Bi3Rb5Sr2 (I4/mmm)
functional: r2SCAN+rVV10
remark: doubtful: it includes the strain energy of another functional's geometry
formation enthalpy: -0.68 eV/atom

BaSrTi2O6 (Amm2)
functional: PBE
mass density: 5.362 g/cm^3
average nearest-neighbour interatomic distance: 2.062 Å
length of lattice vector a: 7.918 Å
b-axis lattice constant: 5.692 Å
cell parameter along the c axis: 5.727 Å
mean Sr-site bond distance (CN = 5): 2.699 Å

half-Heusler CoMnSb
functional: CHGNet 0.3.0 (machine-learned potential)
VRH shear modulus G: 12.36 GPa
isotropic Young's modulus in the Voigt–Reuss–Hill (VRH) scheme: 35.65 GPa
second-order elastic constant C11: 135.6 GPa
second-order elastic constant C12: 87.96 GPa
second-order elastic constant C44: 7.70 GPa
Hill-averaged Poisson ratio: 0.443

H4Pt (I41md), +1% biaxial strain parallel to (001)
functional: PBEsol
V/N: 7.8 Å³ per atom

FeMnSn (P63/mmc)
functional: PBE
theoretical band gap E_g: 0.00 eV

HgPb4Se5 (I4/mmm)
functional: PBEsol
V/N: 27.4 Å³ per atom

CoGeNiSi (Pmc21)
functional: PBE
V/N: 12.7 Å³ per atom

Ni4Si3Ge (Pm), -3.6% biaxial strain in the (010) plane, other dimensions held
functional: PBEsol
remark: doubtful
total energy per atom referenced to zero strain: 38.35 meV per atom